{"compound": "prereaction complex for gas-phase formation of SiHCl2N(CH3)2 and HCl from SiHCl3 and HN(CH3)2 by protonolysis", "system": "spin-zero state", "method": "ωB97X-D3(BJ)", "entropy relative to the separated reactants at 298 K and 1 bar [J/(mol K)]": -165.1, "net Hirshfeld charge on the first reactant moiety [e]": -0.25}
{"compound": "unsupported (010) nanosheet comprising 6 cationic layers of orthorhombic Pca21-ZrO2", "system": "polar axis [001], F-substituted surfaces, 1 O per 27 Å² on each face exchanged for 2 F apiece", "method": "r²SCAN+rVV10", "remark": "not checked against measurements", "tensile surface stress along the 5.08 Å in-plane lattice vector (compression negative) [N/m]": -1.21, "in-plane surface stress normal to the 5.08 Å lattice vector (positive = tensile) [N/m]": 0.96, "magnitude of the surface stress f_xy (x along the 5.08 Å cell edge) [N/m]": 0.00}
{"compound": "amorphous SiO2 with 4.1 OH/nm²", "system": "band of the antisymmetric C-H stretch of CH3 bonded to O (4 modes per cell) at the reacting site after the step O-H* + Si(nPr)(OMe)3 → O-Si(nPr)(OMe)2* + MeOH, lateral cell size 1.5 nm²", "method": "r²SCAN+rVV10", "remark": "one small patch, and a learned potential made the glass; the product may have lower forms", "average length of the stretching bonds [angstrom]": 1.092, "Cartesian harmonic force constant k coupling the two atoms along their bond [eV/Å²]": 30.4}
{"compound": "theta-Al2O3", "space_group": "C2/m", "system": "F on O's site, charge 0, spin 1/2, on the O site with 3 Al at a mean 1.79 Å, about Cs symmetry, nucleus: Al with 1 F at 1.81 Å and 5 O at 1.82 to 2.00 Å, 3.51 Å from the atom with the most spin", "method": "HSE", "remark": "this charge is never the stable one; the isotropic part lacks core polarization", "isotropic hyperfine parameter a for ²⁷Al [MHz]": 39.9, "²⁷Al dipolar hyperfine coupling b (A_∥ = a_iso + 2b) [MHz]": 2.34}